First-principles data

Crystal & Case & Method & Remark & Result \\
\hline
gaseous FeCpCl & name: chloro(cyclopentadienyl)iron & G0W0@ωB97X-D3(BJ)//ωB97X-D3(BJ) & not checked against measurements & binding energy of the occupied level numbered 13 from the HOMO, degenerate sets counted once 14.1 eV; binding energy of the occupied level numbered 14 from the HOMO, degenerate sets counted once 14.4 eV; binding energy of the occupied level numbered 15 from the HOMO, degenerate sets counted once 14.4 eV; binding energy of the occupied level numbered 16 from the HOMO, degenerate sets counted once 14.5 eV; binding energy of the occupied level numbered 17 from the HOMO, degenerate sets counted once 18.1 eV; binding energy of the occupied level numbered 18 from the HOMO, degenerate sets counted once 18.2 eV \\
gaseous CoCl2Br & name: bromodichlorocobalt & G0W0@ωB97X-D3(BJ)//ωB97X-D3(BJ) & not checked against measurements & binding energy of the occupied level numbered 13 from the HOMO, degenerate sets counted once 13.1 eV; binding energy of the occupied level numbered 14 from the HOMO, degenerate sets counted once 13.2 eV; binding energy of the occupied level numbered 15 from the HOMO, degenerate sets counted once 13.5 eV; binding energy of the occupied level numbered 16 from the HOMO, degenerate sets counted once 14.0 eV; binding energy of the occupied level numbered 17 from the HOMO, degenerate sets counted once 14.2 eV; binding energy of the occupied level numbered 18 from the HOMO, degenerate sets counted once 15.7 eV \\
gaseous Hf(CH2tBu)Cl3 & name: trichloro(neopentyl)hafnium & G0W0@ωB97X-D3(BJ)//ωB97X-D3(BJ) & not checked against measurements & binding energy of the occupied level numbered 13 from the HOMO, degenerate sets counted once 15.8 eV; binding energy of the occupied level numbered 14 from the HOMO, degenerate sets counted once 18.1 eV; binding energy of the occupied level numbered 15 from the HOMO, degenerate sets counted once 21.7 eV; binding energy of the occupied level numbered 16 from the HOMO, degenerate sets counted once 22.5 eV; binding energy of the occupied level numbered 17 from the HOMO, degenerate sets counted once 24.7 eV; binding energy of the occupied level numbered 18 from the HOMO, degenerate sets counted once 26.0 eV \\
gaseous HfCp2H2 & name: bis(cyclopentadienyl)dihydridohafnium & G0W0@ωB97X-D3(BJ)//ωB97X-D3(BJ) & not checked against measurements & binding energy of the occupied level numbered 13 from the HOMO, degenerate sets counted once 22.7 eV; binding energy of the occupied level numbered 14 from the HOMO, degenerate sets counted once 27.2 eV; binding energy of the occupied level numbered 15 from the HOMO, degenerate sets counted once 39.3 eV \\
gaseous MoCl5(NiPr2) & name: pentachloro(diisopropylamido)molybdenum & G0W0@ωB97X-D3(BJ)//ωB97X-D3(BJ) & not checked against measurements; spin-contaminated & binding energy of the occupied level numbered 13 from the HOMO, degenerate sets counted once 13.2 eV; binding energy of the occupied level numbered 14 from the HOMO, degenerate sets counted once 13.2 eV; binding energy of the occupied level numbered 15 from the HOMO, degenerate sets counted once 13.5 eV; binding energy of the occupied level numbered 16 from the HOMO, degenerate sets counted once 13.6 eV; binding energy of the occupied level numbered 17 from the HOMO, degenerate sets counted once 13.7 eV; binding energy of the occupied level numbered 18 from the HOMO, degenerate sets counted once 13.7 eV \\
gaseous S(NHMe)(NEtMe) & name: (ethylmethylamido)(methylamido)sulfur & G0W0@ωB97X-D3(BJ)//ωB97X-D3(BJ) & - & binding energy of the occupied level numbered 13 from the HOMO, degenerate sets counted once 19.1 eV \\
gaseous IrBr3 & name: iridium tribromide & G0W0@ωB97X-D3(BJ)//ωB97X-D3(BJ) & not checked against measurements & binding energy of the occupied level numbered 13 from the HOMO, degenerate sets counted once 12.3 eV; binding energy of the occupied level numbered 14 from the HOMO, degenerate sets counted once 12.9 eV; binding energy of the occupied level numbered 15 from the HOMO, degenerate sets counted once 13.2 eV; binding energy of the occupied level numbered 16 from the HOMO, degenerate sets counted once 13.4 eV; binding energy of the occupied level numbered 17 from the HOMO, degenerate sets counted once 13.7 eV; binding energy of the occupied level numbered 18 from the HOMO, degenerate sets counted once 14.2 eV \\
gaseous SiF3(OiPr) & name: trifluoro(isopropoxy)silane & G0W0@ωB97X-D3(BJ)//ωB97X-D3(BJ) & - & binding energy of the occupied level numbered 13 from the HOMO, degenerate sets counted once 18.3 eV; binding energy of the occupied level numbered 14 from the HOMO, degenerate sets counted once 18.4 eV; binding energy of the occupied level numbered 15 from the HOMO, degenerate sets counted once 19.9 eV \\
gaseous TiCl3(NCO) & name: trichloro(isocyanato)titanium & G0W0@ωB97X-D3(BJ)//ωB97X-D3(BJ) & not checked against measurements & binding energy of the occupied level numbered 13 from the HOMO, degenerate sets counted once 34.7 eV \\
gaseous TeOF & name: fluorooxotellurium & G0W0@ωB97X-D3(BJ)//ωB97X-D3(BJ) & not checked against measurements & binding energy of the occupied level numbered 13 from the HOMO, degenerate sets counted once 29.7 eV; binding energy of the occupied level numbered 14 from the HOMO, degenerate sets counted once 36.4 eV \\
gaseous GaMe(Me-amd) & name: (N,N'-dimethylacetamidinato)(methyl)gallium & G0W0@ωB97X-D3(BJ)//ωB97X-D3(BJ) & not checked against measurements & binding energy of the occupied level numbered 13 from the HOMO, degenerate sets counted once 14.6 eV; binding energy of the occupied level numbered 14 from the HOMO, degenerate sets counted once 14.9 eV; binding energy of the occupied level numbered 15 from the HOMO, degenerate sets counted once 15.7 eV; binding energy of the occupied level numbered 16 from the HOMO, degenerate sets counted once 16.4 eV; binding energy of the occupied level numbered 17 from the HOMO, degenerate sets counted once 16.5 eV; binding energy of the occupied level numbered 18 from the HOMO, degenerate sets counted once 17.5 eV \\
gaseous NbCl4(NEtMe) & name: tetrachloro(ethylmethylamido)niobium & G0W0@ωB97X-D3(BJ)//ωB97X-D3(BJ) & not checked against measurements & binding energy of the occupied level numbered 13 from the HOMO, degenerate sets counted once 15.3 eV; binding energy of the occupied level numbered 14 from the HOMO, degenerate sets counted once 16.1 eV; binding energy of the occupied level numbered 15 from the HOMO, degenerate sets counted once 17.0 eV; binding energy of the occupied level numbered 16 from the HOMO, degenerate sets counted once 17.4 eV; binding energy of the occupied level numbered 17 from the HOMO, degenerate sets counted once 20.4 eV; binding energy of the occupied level numbered 18 from the HOMO, degenerate sets counted once 22.8 eV \\